Ba3Pt3AlZn2In3 (Cm, #8) by r2SCAN meta-GGA -> atomic volume 27 Å^3/atom
ZrAuZn2 (Fm-3m) by DFT (PBEsol) -> incompressibility 136 GPa
Mn3Pd2 (P4/mmm, #123) by r2SCAN meta-GGA (remark: not the ground state; doubtful: it relaxed to a cell whose proportions differ from the given one's by over 8%) -> incompressibility 124 GPa
RbCrF6 (R-3, #148) by optPBE-vdW -> atomic volume 15 Å^3/atom
Ba2CuAu (R3m, #160) by r2SCAN+SOC -> enthalpy of formation -0.4 eV atom⁻¹
MgCu2ZrTe4 (I-42m, #121) by r2SCAN meta-GGA -> average electron effective mass 0.48 mₑ
WNi3Pd (Cm, #8) by SevenNet-0 (machine-learned potential) (remark: doubtful: it relaxed to a cell whose proportions differ from the given one's by over 8%) -> incompressibility 241 GPa
Zr2RuSi2 (Immm, #71) by r2SCAN meta-GGA (remark: without LO-TO splitting) -> highest phonon wavenumber at q = 0 (without LO–TO splitting) 432 cm-1
CsRbMgSe2 (I-4m2, #119) by vdW-DF3-opt2 -> enthalpy of formation -0.9 eV atom⁻¹
Cd5ZnS3Se3 (R3, #146) by DFT-LDA (remark: doubtful: it includes the strain energy of another functional's geometry) -> enthalpy of formation -0.6 eV atom⁻¹
ordered Ga0.75Al0.25As0.5P0.5 (Pmm2, #25) by optB88-vdW -> theoretical lowest direct bandgap 1.021 eV
ordered Ge0.5Si3.5C (R3m, #160), at p = 4 GPa by HSE12s -> density of electronic states g(E) within roughly 0.2 eV on either side of the Fermi level 0.057 states/eV per atom